DFT results

* Ta8Sb (I4/mmm): DFT (PBEsol) (remark: without LO-TO splitting) top optical phonon 173 cm⁻¹